r2SCAN+D3(BJ) predicts that Ga2SnI6 [R3] (remark: doubtful) has an electron band mass of 0.88 m₀.